Simulation summary

Task: estimate the PET-MAD-S 1.6 (machine-learned potential) result for Cu5Sn in R32.
Answer: atomic volume 13 A^3/atom